DFT results

At the transition-state theory on r2SCAN+rVV10 level, bis(ethylcyclopentadienyl)ruthenium adsorbed on a full inhibitor layer of butanal (bound by butanal → C4H7O* + ½ H2; 3.8 per nm²), less one molecule per cell, on bare (0001) face of ruthenium (1.57 nm² surface unit cell) (remark: not checked against measurements; the inhibitors move aside, over an unknown barrier; with estimated vibrations) shows an activation energy for molecular desorption from the Arrhenius equation at 250 °C of 0.84 eV, a log₁₀ of the Arrhenius prefactor for desorption of the intact molecule, in s⁻¹, at 250 °C of 18.2, a log10 of the molecular desorption rate constant in s⁻¹ at 150 °C of 8.2, a log10 of the molecular desorption rate constant in s⁻¹ at 250 °C of 10.1 and a log10 of the molecular desorption rate constant in s⁻¹ at 350 °C of 11.4.
According to transition-state theory on optB88-vdW//r2SCAN+rVV10, tricarbonyl(trimethylenemethane)ruthenium adsorbed on a full inhibitor layer of trichloro(propyl)silane (bound by Si(nPr)Cl3 → SiC3H7Cl2* + Cl*; 1.7 per nm²), less one molecule per cell, on bare TiN(100) surface (1.78 nm² surface unit cell) (remark: not checked against measurements; its electronic state is in doubt; with estimated vibrations) has an activation energy for molecular desorption from the Arrhenius equation at 250 °C of 1.32 eV, a log10 of the molecular desorption rate constant in s⁻¹ at 150 °C of 3.6, a log10 of the molecular desorption rate constant in s⁻¹ at 250 °C of 6.6 and a log10 of the molecular desorption rate constant in s⁻¹ at 350 °C of 8.7.